{"compound": "orthorhombic La4 Pd1 Sn3", "space_group": "Pmm2", "method": "r2SCAN", "Fermi-level DOS including spin-orbit effects [per eV per atom]": 0.63}
{"compound": "tetragonal Al2 Au1 Hf1", "space_group": "P4/mmm", "method": "r2SCAN", "Fermi-level DOS including spin-orbit effects [per eV per atom]": 0.34}
{"compound": "hexagonal La1 Rh4 Sn2 Y1", "space_group": "P-6m2", "method": "r2SCAN", "Fermi-level DOS including spin-orbit effects [per eV per atom]": 0.52}
{"compound": "tetragonal Ni9 Sn1 Zr2", "space_group": "P4/mmm", "method": "r2SCAN", "Fermi-level DOS including spin-orbit effects [per eV per atom]": 0.16}